Simulation summary

bare W(110), surface W atom (bonded to H and 10 W, and to Si of the adsorbate; level with the adsorbate-free surface's top heavy atom; one of 3 alike) beside intact adsorbed SiH4, coverage 0.88 per nm²
functional: r²SCAN ΔSCF on r²SCAN+rVV10 geometries
remark: its lab check passed, but had no case like this; partly dissociated, with a bond stretched by over 18%; at best metastable, as a reacted form is lower
W 4f7/2 core-level binding energy relative to EF (calibrated against one experimental peak): 31.09 eV
ΔEB(W 4f7/2) relative to the substrate line: -0.31 eV
initial-state contribution to the W 4f7/2 core-level shift relative to the substrate peak: -0.21 eV
final-state term of ΔEB(W 4f7/2) relative to the substrate peak: -0.10 eV